Pd₃Au₂Ga₂ (space group C2/m)
functional: HSE06
DOS near E_F (about ±0.2 eV): 0.273 states/eV per atom

Ca2TaO3 (space group Immm), at 8 GPa
functional: AM05
DOS near E_F (about ±0.2 eV): 0.357 states/eV per atom